DFT results

crystal; case; functional; Wiberg index of the scissile Hf–O bond to the leaving group; intrinsic atomic orbital (IAO) charge on the Hf center [e]; intrinsic atomic orbital (IAO) charge of the departing oxygen [e]
intermediate 3 for the H3PO4-mediated scission of the Hf–O bond in Hf(OH)3–OHf(OH)3 (model cluster for HfO2) in water; "2 further explicit waters, etchant at 1 mol/L, a path on which the metal first binds the new group; at this point: with the bond whole and a new group other than water on the metal"; ωB97M-V/SMD//B3LYP-D4; 0.41; 1.74; -0.80